Crystal	Space group	Method	Result
rhombohedral Sn₂(SO₄)₃	R3̄, No. 148	r2SCAN+rVV10	square root of the per-axis mean-square displacement (MSD) of Sn at 0 K 0.038 Å; square root of the per-axis mean-square displacement (MSD) of S at 0 K 0.043 Å; square root of the per-axis mean-square displacement (MSD) of O at 0 K 0.064 Å
ZnNiScO4	C2/c	r2SCAN+U	square root of the per-axis mean-square displacement (MSD) of Zn at 0 K 0.041 Å; square root of the per-axis mean-square displacement (MSD) of Ni at 0 K 0.036 Å; square root of the per-axis mean-square displacement (MSD) of Sc at 0 K 0.041 Å; square root of the per-axis mean-square displacement (MSD) of O at 0 K 0.053 Å
MoP	I41md	r²SCAN	square root of the per-axis mean-square displacement (MSD) of Mo at 0 K 0.031 Å; square root of the per-axis mean-square displacement (MSD) of P at 0 K 0.042 Å
cordylite-(Ce) NaBaCe₂(CO₃)₄F	-	r2SCAN+U	square root of the per-axis mean-square displacement (MSD) of Na at 0 K 0.069 Å; square root of the per-axis mean-square displacement (MSD) of Ba at 0 K 0.040 Å; square root of the per-axis mean-square displacement (MSD) of Ce at 0 K 0.034 Å; square root of the per-axis mean-square displacement (MSD) of C at 0 K 0.052 Å; square root of the per-axis mean-square displacement (MSD) of O at 0 K 0.065 Å; square root of the per-axis mean-square displacement (MSD) of F at 0 K 0.086 Å
orthorhombic La₅Ni₆In₁₁	Cmmm, No. 65	r²SCAN	square root of the per-axis mean-square displacement (MSD) of La at 0 K 0.037 Å; square root of the per-axis mean-square displacement (MSD) of Ni at 0 K 0.048 Å; square root of the per-axis mean-square displacement (MSD) of In at 0 K 0.039 Å
Tl2Au4S3	Pmmn	r²SCAN	square root of the per-axis mean-square displacement (MSD) of Tl at 0 K 0.050 Å; square root of the per-axis mean-square displacement (MSD) of Au at 0 K 0.040 Å; square root of the per-axis mean-square displacement (MSD) of S at 0 K 0.055 Å
hexagonal ZrSe₂	P6₃mc, No. 186	r2SCAN+rVV10	square root of the per-axis mean-square displacement (MSD) of Zr at 0 K 0.041 Å; square root of the per-axis mean-square displacement (MSD) of Se at 0 K 0.041 Å
CuRhF6	R-3	r²SCAN	square root of the per-axis mean-square displacement (MSD) of Cu at 0 K 0.038 Å; square root of the per-axis mean-square displacement (MSD) of Rh at 0 K 0.032 Å; square root of the per-axis mean-square displacement (MSD) of F at 0 K 0.060 Å
rhombohedral Mg₃Ni₅O₈	R3̄m, No. 166	r2SCAN+U	square root of the per-axis mean-square displacement (MSD) of Mg at 0 K 0.047 Å; square root of the per-axis mean-square displacement (MSD) of Ni at 0 K 0.037 Å; square root of the per-axis mean-square displacement (MSD) of O at 0 K 0.052 Å
monoclinic SrAuO₂	C2/m, No. 12	r²SCAN	square root of the per-axis mean-square displacement (MSD) of Sr at 0 K 0.042 Å; square root of the per-axis mean-square displacement (MSD) of Au at 0 K 0.033 Å; square root of the per-axis mean-square displacement (MSD) of O at 0 K 0.058 Å
RhSbO4	P21/c	r²SCAN	square root of the per-axis mean-square displacement (MSD) of Rh at 0 K 0.028 Å; square root of the per-axis mean-square displacement (MSD) of Sb at 0 K 0.027 Å; square root of the per-axis mean-square displacement (MSD) of O at 0 K 0.054 Å
Ca4RuO6	R-3c	r²SCAN	square root of the per-axis mean-square displacement (MSD) of Ca at 0 K 0.047 Å; square root of the per-axis mean-square displacement (MSD) of Ru at 0 K 0.030 Å; square root of the per-axis mean-square displacement (MSD) of O at 0 K 0.058 Å
ThAgPO	P4/nmm	r²SCAN	square root of the per-axis mean-square displacement (MSD) of Th at 0 K 0.028 Å; square root of the per-axis mean-square displacement (MSD) of Ag at 0 K 0.043 Å; square root of the per-axis mean-square displacement (MSD) of P at 0 K 0.049 Å; square root of the per-axis mean-square displacement (MSD) of O at 0 K 0.056 Å
rhombohedral Ca₃Sc₂(SeO₃)₆	R3̄c, No. 167	r²SCAN	square root of the per-axis mean-square displacement (MSD) of Ca at 0 K 0.051 Å; square root of the per-axis mean-square displacement (MSD) of Sc at 0 K 0.043 Å; square root of the per-axis mean-square displacement (MSD) of Se at 0 K 0.041 Å; square root of the per-axis mean-square displacement (MSD) of O at 0 K 0.062 Å
tetragonal Ba₂HfTe₂S₂	I4/mmm, No. 139	r2SCAN+rVV10	square root of the per-axis mean-square displacement (MSD) of Ba at 0 K 0.041 Å; square root of the per-axis mean-square displacement (MSD) of Hf at 0 K 0.033 Å; square root of the per-axis mean-square displacement (MSD) of Te at 0 K 0.041 Å; square root of the per-axis mean-square displacement (MSD) of S at 0 K 0.055 Å
orthorhombic CaPt₃O₆	Cmmm, No. 65	r²SCAN	square root of the per-axis mean-square displacement (MSD) of Ca at 0 K 0.046 Å; square root of the per-axis mean-square displacement (MSD) of Pt at 0 K 0.025 Å; square root of the per-axis mean-square displacement (MSD) of O at 0 K 0.049 Å